Simulation summary

HSE06-D3(BJ)//r2SCAN+rVV10 gives the ligand transfer O* + Hacnac → O-H* + acnac* (acnac = 4-iminopent-2-en-2-olate), which hands acnac to a top Si atom (originally bonded to 4 O) on amorphous SiO2 bearing 1.4 free OH groups per nm² (A = 1.45 nm² per surface cell) (remark: not checked against measurements; another Si also takes a fifth neighbour, which the equation doesn't show; one patch of a glass that a learned potential made; the site is in a strained three-membered ring; the surface is metastable, as it has a lower form) a ΔE_ads before reaction (negative if bound) of -2.27 eV and a reaction energy with the separated reactants as the zero of energy of -1.20 eV.